Calculated properties

Task: estimate the r2SCAN with the coupling to phonons result for AlNbTiC (P63mc) (spin-orbit: if heavy).
Answer: Sommerfeld coefficient γ (r2SCAN, SOC-corrected where applicable) 3.53 mJ/(mol K²)

Task: estimate the r2SCAN result for a (100)-oriented surface of CuSc3 (Pnma).
Answer: E_surf 1.4 J/m2

Q: What does r2SCAN+U give for CaLiP (Pnma)?
A: The enthalpy of formation is -1.2 eV atom⁻¹.

Q: What does r2SCAN give for a (101)-oriented surface of ZnPtGe (Pnma)?
A: The workfunction is 4.5 eV.

Task: estimate the r2SCAN result for VNb2TaTe8 (P-1).
Answer: atomic volume 28 Å³ per atom

Q: What does AMSET without the carriers' screening of phonons (r2SCAN's bands fitted to HSE06's, with spin-orbit coupling) give for MoBi6O12 (R-3)?
A: The relative contribution of polar optical phonons to electron scattering in the pure crystal at 900 K is 99 %, the AMSET n-type PF_best/PF_worst at 900 K and the optimal doping for the best axis is 2.5, the maximum n-type power factor along the best axis at 900 K (AMSET) is 4.2 μW/(cm K²), the AMSET n-type conductivity at 900 K for n = 10¹⁹ cm⁻³ is 2 S/cm and the AMSET carrier mobility at an n-type doping level of 10¹⁹ cm⁻³ and T = 900 K is 1 cm2/V·s.

Q: What does HSE06 give for CuAu-ordered GaAlAs2 (P-4m2)?
A: The calculated min. direct gap is 1.97 eV and the calculated Eg^SOC is 1.76 eV.

Task: estimate the r2SCAN, from the optical spectrum result for Sn7Ir5 (P-4n2) (wavelength: 633, thickness: 10).
Answer: ωp,intra 2.58 eV

Task: estimate the r2SCAN result for Ti4SiC2 (P63/mmc) (spin-orbit: if heavy).
Answer: phonon-limited resistivity at room temperature along the most conductive direction (r2SCAN, with any spin-orbit correction) 27.94 uOhm cm, maximum-to-minimum directional resistivity ratio from r2SCAN with any spin-orbit coupling correction 3.75, electrical resistivity due to phonon scattering at 77 K in the Ziman approximation, using r2SCAN with any correction for spin-orbit interaction 3.64 uOhm cm, temperature coefficient of the phonon-limited resistivity at room temperature (r2SCAN, with any spin-orbit correction) 0.418 % per K, τ_Drude (300 K, r2SCAN, SOC-corrected where applicable) 12.0 fs and r2SCAN plasma frequency 3.33 eV

Q: What does r2SCAN give for Mg2GeO4 (magnesium orthogermanate) (Imma)?
A: The enthalpy of formation is -2.6 eV atom⁻¹.

In experiments on Al2O3 (sapphire, R-3c), the band gap is 8.86 eV (perpendicular orientation).
Q: What does HSE06 give for Rh2O3(II)-type alumina?
A: The calculated min. direct gap is 7.56 eV.

Task: estimate the r2SCAN result for Cs2V5O13 (I4mm).
Answer: atomic volume 18 Å³ per atom

Task: estimate the r2SCAN result for BeCu2GeS4 (I-4) (temperature: 300).
Answer: lattice thermal conductivity along [001] at room temperature obtained by solving the BTE with r2SCAN force constants 8.23 W/m-K

In the lab, Sc2O3 (Ia-3) shows a thermal conductivity of 16.5 W/(m K) (bixbyite, 303 K, undoped).
Q: What does Boltzmann equation in PET-MAD, on a structure that the potential relaxed and DFT didn't give for Sc2O3 (scandium oxide) (Ia-3) (temperature: 300)?
A: The mean LTC at room temperature (phonon Boltzmann equation, machine-learned force field) is 12.67 W/m-K, the largest eigenvalue of the κl tensor at room temperature (MLIP + BTE) is 12.67 W/m-K, the smallest principal value of the MLIP-based BTE lattice thermal conductivity tensor at room temperature is 12.67 W/m-K, the highest-to-lowest directional ratio of lattice thermal conductivity κl at room temperature obtained by solving the BTE with a machine learning potential (MLP) is 1.00, the isotopically pure mean κL at room temperature (MLIP, BTE) is 12.67 W/m-K and the average phonon linewidth as a percentage of frequency at room temperature from a BTE calculation with a machine learning potential (MLP) is 1.30 %.

Task: estimate the r2SCAN result for a (001)-oriented surface of CrVNb (Imma).
Answer: E_surf 3.0 J/m2

Task: estimate the r2SCAN+rVV10 result for ZrTe5 (zirconium pentatelluride) (Cmcm).
Answer: K0 25 GPa

Q: What does r2SCAN+U give for Ni4P3O12 (P21/c)?
A: The ρ_calc is 4.24 g/cc, the formation energy with respect to competing phases is 53 meV atom⁻¹ and the density of states at the Fermi level is 0.09 per eV per atom.

Task: estimate the r2SCAN result for SnPt3K2Se6 (P-3m1).
Answer: lattice thermal conductivity along the a axis at room temperature from the Boltzmann transport equation with r2SCAN 2.34 W/m-K, lattice contribution to the thermal conductivity along b at room temperature (Boltzmann transport, r2SCAN meta-GGA) 2.34 W/m-K, lattice thermal conductivity along [001] at room temperature obtained by solving the BTE with r2SCAN force constants 0.43 W/m-K, κ-weighted median phonon MFP (r2SCAN, BTE, 300 K) 31.2 nm, average lattice thermal conductivity κL at room temperature without isotope scattering (Boltzmann transport equation, r2SCAN) 1.73 W/m-K and relative weight of four-phonon processes in the scattering of heat-conducting phonons at room temperature (r2SCAN Boltzmann transport) 8.4 %

Q: What does r2SCAN give for AlTa4C2 (Cmcm)?
A: The ρ_calc is 13.33 g/cc, the formation energy with respect to competing phases is 113 meV atom⁻¹, the energy of cohesion is 7.76 eV atom⁻¹ and the density of states at the Fermi level is 0.35 per eV per atom.

Q: What does r2SCAN give for Cs4O (I41/amd)?
A: The O EFG Vzz is 0.36 10²¹ V/m², the O quadrupolar asymmetry parameter ηQ is 0.01 and the ¹⁷O quadrupolar coupling constant is 0.221 MHz.

Q: What does Meep, on r2SCAN with the gap of G0W0 from r2SCAN give for TiSrN2 (P4/nmm) (gap: G0W0, wavelength: 633, pitch: 285, height: 316)?
A: The zone efficiency of a planar lens at 633 nm is 79 %.

Task: estimate the HSE06 with independent particles result for Ti2SnO6 (P-31m).
Answer: Abbe number νd calculated with HSE06 bands 23.2, independent-particle optical dielectric constant from the HSE06 band structure 4.79 and optical absorption coefficient at 193 nm (HSE06 bands) 74.16 per μm

Q: What does r2SCAN's bands fitted to HSE06's (with spin-orbit coupling) give for SrGa2N2 (R-3m)?
A: The Eg of the adopted band structure in HSE06 with spin-orbit interaction is 1.76 eV.

Task: estimate the DD-RSH-CAM with spin-orbit coupling result for In2Mg2S5 (P-3m1).
Answer: calculated band gap Eg 2.7 eV